Calculated properties

At the LAK on r²SCAN geometries level, an In atom (neighbours O at 2.06, 2.07, 2.13, 2.14 and 2.24 Å; nearest metal In at 3.18 Å; 4.23 Å from the defect) at an O vacancy (charge +1; the missing O was bonded to 2 In and 1 Zn; nearest metals In at 1.5 Å, In at 2.5 Å, Zn at 2.7 Å, Ga at 3.2 Å and In at 3.5 Å) in non-crystalline In–Ga–Zn oxide with [In]:[Ga]:[Zn] = 3:1:1 (remark: a learned potential made the glass; this form is never the stable one in HSE06) shows a local s spin magnetization inside the PAW sphere of 0.001 electrons, an α minus β p-electron population in the atom's PAW sphere of -0.001 electrons and a local d spin magnetization in the PAW sphere of 0.000 electrons. According to r²SCAN ΔSCF on r²SCAN+rVV10 geometries, an N atom (bonded to H and 2 C) of intact adsorbed pyrrole on clean CoSi2(111) surface with Si–Co–Si trilayer termination (adsorbate coverage of 0.91 per nm²) (remark: its lab check passed, but had no case like this) has a BE(N 1s) relative to the Fermi edge with single-line experimental calibration of 399.89 eV. According to r²SCAN+rVV10, Mo(C6H6)2 adsorbed on clean (0001) surface of ruthenium (in-plane cell area 1.01 nm²) (remark: crowded by its periodic images; the adsorbed molecule has a nearly broken bond) has a Δμ per cell on adsorption (positive for positive end outward) of 0.96 e Å, a ΔΦ_ads of -1.75 eV, a ΔE_ZPE of adsorption of -0.11 eV and a harmonic entropy change of adsorption, ΔS_ads(250 °C, 1 bar) of -180 J/(mol K). At the GGA-PBEsol level, polar orthorhombic (Pca21) HfO2 with V on 12.5% of the cation sites and compensating vacancies on 3.12% of the cation sites (stress-free, one quasi-random Hf27V4O64 cell, uniform polarization reversal with the polar and spacer layers swapping roles) (remark: the same calculation in r2SCAN+rVV10 missed its lab check; real films switch at far lower fields) shows an E_c (intrinsic, max. path slope, forward) of 13.2 MV/cm and an intrinsic coercive field from max. dE/dP along the path, backward switching of 9.4 MV/cm. At the optB88-vdW//rev-vdW-DF2 level, RhCl(PF3)2 adsorbed on Rh(111) (remark: the same calculation in rev-vdW-DF2 missed its lab check on binding energies) shows a Gibbs free energy change on adsorption (harmonic) at 200 °C and 10 Pa of -1.95 eV, a Gibbs free energy change on adsorption (harmonic) at 300 °C and 10 Pa of -1.66 eV and a Gibbs free energy change on adsorption (harmonic) at 400 °C and 10 Pa of -1.38 eV. At the transition-state theory on optB88-vdW//r²SCAN+rVV10 level, the reaction O-H* + Hf(NMe2)4 → O-Hf(NMe2)3* + HNMe2 (Hf(NMe2)4 = tetrakis(dimethylamido)hafnium) at a full inhibitor layer of methanesulfonic acid (bound by MeSO3H + OH* → CH3SO3* + H2O; 3.4 per nm²) on a-SiO2 with a surface OH coverage of 4.1 per nm² (A = 1.45 nm², P = 10 Pa) (remark: not checked against measurements; from a constrained structure, not a true saddle; one patch of a glass that a learned potential made; the slab has a lower form; with estimated vibrations) shows a log₁₀ of the net reaction rate per surface site (s⁻¹) at 150 °C, side reactions ignored of -13.3, a log₁₀ of the net reaction rate per surface site (s⁻¹) at 250 °C, side reactions ignored of -11.8 and a log₁₀ of the net reaction rate per surface site (s⁻¹) at 350 °C, side reactions ignored of -10.7. At the r²SCAN+rVV10 level, a zero-bias MIM junction of FE HfO2(001) (Pca2_1) with Cu(111) on both sides (8 cation planes thick, fcc Cu strained to fit the film, abrupt single-domain model, polarization counted from cubic fluorite, planes counted from the interface that the polarization points away from) (remark: not checked against measurements; the electrode is strained by up to 5.3%) shows a mean net Bader charge on the cations of cation layer 1 of 2.58 e, a mean net Bader charge on the cations of cation layer 2 of 2.67 e, a mean net Bader charge on the cations of cation layer 3 of 2.66 e, a mean net Bader charge on the cations of cation layer 4 of 2.67 e, a mean net Bader charge on the cations of cation layer 5 of 2.67 e and a mean net Bader charge on the cations of cation layer 6 of 2.67 e. At the harmonic transition-state theory on RPBE//rev-vdW-DF2 level, the reaction Ti(CH3)2Cp2* → Ti(CH3)Cp2* + CH3* on Si-terminated C54-TiSi2(111) (remark: the barrier may be too low, as DFT didn't follow the whole path; the reactant is unbound in this method, so this means little) shows a log10 of the rate constant of the forward reaction in s⁻¹ at 200 °C of 11.0, a log10 of the rate constant of the forward reaction in s⁻¹ at 300 °C of 11.2 and a log10 of the rate constant of the forward reaction in s⁻¹ at 400 °C of 11.4. At the r²SCAN+rVV10 level, a rearranged form of bare β-Si3N4(0001), after replacing 2 N by 3 O at 2.0 places per nm² (1.50 nm² cell) (remark: a rebuilt layer, which a real surface needn't reach; from a provisional projection) shows a pre-modification mean ICOHP of the back bonds to N that survive, at surface Si that becomes bonded to 1 added O of -7.79 eV and a final-state average ICOHP of the unbroken back bonds to N of surface Si atoms having 1 added O neighbors of -8.11 eV. According to r²SCAN+rVV10, the removal of one surface atom as HfBr4(g) on initially bare amorphous HfO2, after adsorbing 10.0 HBr per nm² (1.20 nm² cell) (remark: not checked against measurements; a rebuilt layer, which a real surface needn't reach; an upper bound; one patch of a glass that a learned potential made) has a lowest-energy removal cost among the sites examined, any ligands taken off the surface of 1.66 eV. At the LAK on r²SCAN geometries level, an O atom (bonded to 3 In; 2.10 Å from the defect) at an O vacancy (charge +2; the missing O was bonded to 3 In and 1 Zn; nearest metals In at 2.1 Å, Zn at 2.5 Å, In at 2.6 Å, In at 2.6 Å and In at 3.5 Å) in amorphous InZnO_x (In/Zn = 1/1) (remark: such values missed their lab check; a learned potential made the glass; includes a lasting rearrangement of the glass) shows a ¹⁷O QCC (C_Q) of 4.32 MHz. At the ωB97M-V//ωB97X-D3(BJ) level, the gas-phase dissociation GaBr3(OMe2)⁺ → GaBr3 + Me2O⁺ (remark: not checked against measurements) shows a dissociation energy at 0 K of 1.29 eV. At the r²SCAN level, BaNi2Si2 (Cmcm) (r2SCAN structure, axes b < a < c) shows a G/A (ballistic) across (111) of 0.313 ×10¹⁵ S/m². According to ωB97X-D3(BJ), gaseous TiH3Cl⁺ (doublet, rearranged, cation of: chlorotrihydridotitanium) has a minimum Ti-H distance of 1.656 angstrom and an internuclear separation R(Ti–Cl) of 2.117 angstrom. At the r²SCAN with semicore states level, an O atom (bonded to 2 Ga and 1 Zn at 1.80 to 1.93 Å) in amorphous GaZnO_x (Ga/Zn = 2/1) (undefected host, quenched structure no. 2) (remark: such values missed their lab check; a learned potential made the glass) shows a ¹⁷O QCC (C_Q) of 5.48 MHz. According to RPBE, an N dangling bond (backed by three Si) near the interface of Si3N4 on Si(111) (5.2 Å into the amorphous Si3N4 from interface 1, total charge 0, reaction: N• + H2 → N-H + H) (remark: one path at one site in one model; not checked against measurements) has an energy of the transition state relative to the neutral passivated site alone and a free H atom of 0.35 eV and an energy of the final state relative to the neutral passivated site alone and a free H atom of 0.35 eV.